DFT results

According to PBEsol, a neutral nitrogen monovacancy (site 2 of 6) in ScGa₂Al₃N₆ (Cm, no. 8) (calculated in a cell of 36 atoms) (remark: doubtful) has a net spin magnetization integrated over the cell of 0.333 μB and a largest local spin magnetic moment μ_spin of 0.017 μB.
According to AM05+U, a barium atom occupying a potassium lattice site in cubic perovskite KNiF₃ (Ba doping level: 25%) (remark: doubtful: the cells may be in different spin or electronic states, so their differences needn't come from the stated change) has a net spin magnetization integrated over the cell of 7 μB.
At the mBJ level, a lead atom occupying an indium lattice site in InGa₂AlO₆ (R3, no. 146) (1 in every 4 substituted) shows a net spin magnetization integrated over the cell of 1 μB and a largest local spin magnetic moment μ_spin of 0.273 μB.
At the PBEsol level, a carbon atom occupying a nitrogen lattice site (site 3 of 6) in Zn₆WTeN₈ (Pm, no. 6) (C doping level: 6.25%) shows a net spin magnetization integrated over the cell of 0.981 μB and a largest local spin magnetic moment μ_spin of 0.224 μB.
At the LDA level, a carbon atom occupying a nitrogen lattice site (site 3 of 8) in YAl₃N₄ (Cm, no. 8) (C doping level: 6.25%) shows a net spin magnetization integrated over the cell of 1 μB and a largest local spin magnetic moment μ_spin of 0.625 μB.
At the rev-vdW-DF2 level, an arsenic atom occupying a selenium lattice site in Ga₂TeSe (P6₃mc, no. 186) (1 in every 8 substituted) (remark: doubtful: the moment doesn't fit the electron count, so bands are partly filled on this k-mesh) shows a net spin magnetization integrated over the cell of 0.552 μB and a largest local spin magnetic moment μ_spin of 0.048 μB.
At the PBEsol level, a mercury atom occupying a gallium lattice site in GaVC₂ (P6₃mc, no. 186) (Hg doping level: 25%) (remark: doubtful) shows a net spin magnetization integrated over the cell of 0.119 μB and a largest local spin magnetic moment μ_spin of 0.049 μB.
At the r2SCAN level, a neutral lithium monovacancy (6-fold site) in α-Li₃N (calculated in a cell of 32 atoms) (remark: doubtful) shows a net spin magnetization integrated over the cell of 1 μB.
At the LDA level, a neutral germanium monovacancy in Ge₂SiN₄ (I-42d, no. 122) (calculated in a cell of 28 atoms) shows a net spin magnetization integrated over the cell of 4 μB and a largest local spin magnetic moment μ_spin of 0.249 μB.
According to HSEsol, a neutral Li interstitial in NaLiNb2O6 (R3) (40-atom cell) (remark: doubtful) has a net spin magnetization integrated over the cell of 0.500 μB and a largest local spin magnetic moment μ_spin of 0.075 μB.
According to PBE, a neutral nitrogen monovacancy (site 1 of 2) in β-Ge₃N₄ (calculated in a cell of 28 atoms) (remark: doubtful) has a net spin magnetization integrated over the cell of 0.406 μB and a largest local spin magnetic moment μ_spin of 0.050 μB.
According to LAK, a zirconium atom occupying a vanadium lattice site in K₂MnV₂O₇ (P-42₁m, no. 113) (1 in every 4 substituted) has a net spin magnetization integrated over the cell of 9 μB and a largest local spin magnetic moment μ_spin of 4.261 μB.